Simulation summary

With WC, we obtain for Cu6Pt in #166 (at 5 gigapascals) a density of states within about 0.2 eV of the Fermi level of 0.326 states/eV per atom. Calculations on Ta2NbN3 in P-6 (+2% biaxial strain in the (10-10) plane) with PBEsol yield a lattice constant c of 2.953 Å, a density of 11.93 g/cm³, a mean distance to the nearest neighbour of 2.080 Å, a shortest distance from Nb to its first shell of neighbours of 2.180 Å, a longest distance from Nb to its first shell of neighbours of 2.202 Å and a strain normal to the (10-10) plane of -1.351 %.